Calculated properties

the reaction H2* → 2 H* on Mo(110) precovered with 2.7 CH2CHCH2 per nm² (1.12 nm² cell) was studied in RPBE//rev-vdW-DF2 (remark: not checked against measurements), where its reaction energy (each species adsorbed separately) equals -0.99 eV.